We ran hybrid DFT (HSE06) on neutral interstitial C in CoNi2Sb (space group #123) (32-atom cell, from the pure elements) (remark: doubtful: it includes the strain energy of another functional's geometry) and found that its defect formation energy is 0.06 eV.